| Crystal | System | Method | Remark | Initial-state In 1s binding-energy shift (relative to its element's mean in the defect-free film) [eV] | Initial-state In 1s binding-energy shift (relative to the same atom without the defect) [eV] |
|---|---|---|---|---|---|
| a-InGaZnO4 (cooling rate 270 K/ps) | In atom (bonded to 5 O; 3.98 Å from the defect) at an O vacancy (charge 0; the missing O was bonded to 1 In, 1 Ga and 2 Zn; nearest metals In at 1.6 Å, Zn at 1.8 Å, Ga at 2.3 Å, Zn at 2.8 Å and Ga at 3.4 Å) | r2SCAN | not checked against measurements; a learned potential made the glass; with the core hole its sign may differ | -0.36 | -0.01 |